{"compound": "9R-ZnS(11-20) surface", "space_group": "R3m", "system": "7.6 Å film", "method": "PET-MAD-S 1.6 (machine-learned potential)", "surface energy [J/m²]": 0.5}
{"compound": "CeFeCoP2", "space_group": "I-4m2", "system": "(100) surface, 3.7 Å film", "method": "PET-OMat-S (machine-learned potential)", "surface energy [J/m²]": 1.5}
{"compound": "L10 NiCu(110) surface", "space_group": "P4/mmm", "system": "14.2 Å film", "method": "GGA-PBE", "surface energy [J/m²]": 1.9}
{"compound": "LiZn3", "space_group": "P63/mmc", "system": "(0001) surface, 8.6 Å film", "method": "r²SCAN+D4", "remark": "doubtful: it includes the strain energy of another functional's geometry", "surface energy [J/m²]": 1.0}
{"compound": "Cs2SnF6(11-20) surface", "space_group": "P-3m1", "system": "12.6 Å film", "method": "PET-MAD-S 1.6 (machine-learned potential)", "surface energy [J/m²]": 0.3}
{"compound": "ordered Ga0.5Al0.5As(11-20) surface", "space_group": "P3m1", "system": "12.0 Å film", "method": "LDA", "remark": "doubtful: it includes the strain energy of another functional's geometry", "surface energy [J/m²]": 0.8}
{"compound": "ordered Cd0.5Zn0.5O(11-20) surface", "space_group": "R3m", "system": "8.4 Å film", "method": "GGA-PBEsol", "surface energy [J/m²]": 0.7}
{"compound": "MoFe2B4(001) surface", "space_group": "Immm", "system": "18.7 Å film", "method": "GGA-PBEsol", "surface energy [J/m²]": 2.8}
{"compound": "δ-HfN(001) surface", "system": "11.2 Å film", "method": "r²SCAN", "surface energy [J/m²]": 1.6}
{"compound": "W2Ag", "space_group": "Fmmm", "system": "(001) surface, 13.9 Å film", "method": "r²SCAN", "surface energy [J/m²]": 4.0}
{"compound": "NbP(11-20) surface", "space_group": "P-6m2", "system": "11.5 Å film", "method": "r²SCAN", "remark": "doubtful: it includes the strain energy of another functional's geometry", "surface energy [J/m²]": 2.5}
{"compound": "EuTe(001) surface", "space_group": "Fm-3m", "system": "12.7 Å film", "method": "PET-OMat-S (machine-learned potential)", "surface energy [J/m²]": 0.3}
{"compound": "CoAuAgGa(110) surface", "space_group": "P4mm", "system": "6.1 Å film", "method": "vdW-DF-C09", "remark": "doubtful: it includes the strain energy of another functional's geometry", "surface energy [J/m²]": 1.6}
{"compound": "Zr2TaC3(10-10) surface", "space_group": "P-3m1", "system": "11.2 Å film", "method": "PET-OMat-S (machine-learned potential)", "surface energy [J/m²]": 3.0}
{"compound": "L10 CoPt(110) surface", "space_group": "P4/mmm", "system": "9.5 Å film", "method": "GGA-PBE", "surface energy [J/m²]": 2.2}
{"compound": "L12 Fe3Ga(111) surface", "system": "8.4 Å film", "method": "GGA-PBE", "surface energy [J/m²]": 1.8}
{"compound": "B2 NiAl(110) surface", "space_group": "Pm-3m", "system": "8.2 Å film", "method": "PET-OMat-S (machine-learned potential)", "surface energy [J/m²]": 1.6}
{"compound": "LaMnSi2(001) surface", "space_group": "Cmcm", "system": "6.0 Å film", "method": "SevenNet-l3i5 (machine-learned potential)", "surface energy [J/m²]": 1.2}
{"compound": "Pb3Se2Te(010) surface", "space_group": "C2/m", "system": "6.7 Å film", "method": "r²SCAN", "remark": "doubtful: it includes the strain energy of another functional's geometry", "surface energy [J/m²]": 0.5}
{"compound": "Ta2NbC3", "space_group": "Immm", "system": "(001) surface, 14.1 Å film", "method": "GGA-PBEsol", "surface energy [J/m²]": 3.7}
{"compound": "Pb2CGe(11-20) surface", "space_group": "R3m", "system": "8.2 Å film", "method": "GGA-PBE", "surface energy [J/m²]": -0.1}
{"compound": "WMoC", "space_group": "P21212", "system": "(001) surface, 6.0 Å film", "method": "PET-MAD-S 1.6 (machine-learned potential)", "surface energy [J/m²]": 3.4}
{"compound": "CrTaO4(010) surface", "space_group": "Cmmm", "system": "9.8 Å film", "method": "PET-OMat-S (machine-learned potential)", "surface energy [J/m²]": 0.6}
{"compound": "RuNi2Si6", "space_group": "Immm", "system": "(001) surface, 17.5 Å film", "method": "PET-OMat-S (machine-learned potential)", "surface energy [J/m²]": 1.5}